Task: estimate the rev-vdW-DF2 result for InTe (R3m) (-1.5% biaxial strain in the (0001) plane).
Answer: lowest zone-centre optic mode frequency (negative when imaginary) 32.20 cm⁻¹

Q: What does PBEsol give for Cu2Sn (P4/nmm)?
A: The average volume per atom is 15.4 Å^3/atom.

Q: What does vdW-DF2 give for L12 HfPt3 (Pm-3m)?
A: The formation energy is -1.03 eV/atom.
Experimentally, HfPt3 (P63/mmc) has a formation enthalpy of -513 kJ/mol, or -1.33 eV/atom (298 K).

Task: estimate the r2SCAN result for ordered CdIn0.5Ga1.5O4 (R-3m).
Answer: lowest zone-centre optic mode frequency (negative when imaginary) 113.1 cm⁻¹, orientation-averaged phonon thermal conductivity at 300 K 11.46 W/(m K), 300 K lattice thermal conductivity (LTC) transverse to the c axis 10.07 W/(m K), κph ∥ c at 300 K 14.23 W/(m K) and isotopically pure lattice thermal conductivity κ_pure at 300 K, averaged over x, y and z 11.60 W/(m K)

Q: What does optB88-vdW give for As6BaCa8 (R-3)?
A: The computed energy gap is 1.33 eV.

Q: What does r2SCAN give for Cu2Te3Zr (C2/m) (at 2 GPa) (remark: without LO-TO splitting)?
A: The highest optical phonon frequency at Γ is 244 cm⁻¹.

Q: What does HSE06 give for Al2PdZr (Cmcm)?
A: The electronic density of states near the Fermi level (within about 0.2 eV) is 0.319 states/eV per atom.

Task: estimate the HSE06 result for AuBrClINa4 (P2/m).
Answer: computed energy gap 2.88 eV